First-principles data

SnCd₂SiN₄ (Pmn2₁, no. 31)
functional: HSE
heat of formation: -0.13 eV atom⁻¹

Sn₅S₆ (C2/m, no. 12)
functional: r2SCAN+rVV10
heat of formation: -0.45 eV atom⁻¹

W₂Ti₃O₁₂ (Pbcn, no. 60)
functional: r²SCAN
heat of formation: -2.74 eV atom⁻¹

V₅C₂ (C2/c, no. 15)
functional: r²SCAN
heat of formation: -0.45 eV atom⁻¹

CsAgThS3 (Cmcm)
functional: r2SCAN+rVV10
heat of formation: -1.66 eV atom⁻¹

Mn₂Li₃Cl₈ (P2/c, no. 13)
functional: r2SCAN+U+rVV10
heat of formation: -1.70 eV atom⁻¹

GaNb₅ (Cmmm, no. 65)
functional: r²SCAN
heat of formation: -0.15 eV atom⁻¹

ZnHgSeS (R3m, no. 160)
functional: HSE
heat of formation: -0.55 eV atom⁻¹

Cr₃O₈ (C2/m, no. 12)
functional: r2SCAN+U+rVV10
heat of formation: -1.61 eV atom⁻¹

Sr2Ca(BO3)2 (C2/m)
functional: r²SCAN
heat of formation: -3.11 eV atom⁻¹

Nb₃C (C222₁, no. 20), non-spin-polarized
functional: r²SCAN
heat of formation: -0.34 eV atom⁻¹

SnMg₂Se₄ (Pnma, no. 62)
functional: r2SCAN+rVV10
heat of formation: -1.02 eV atom⁻¹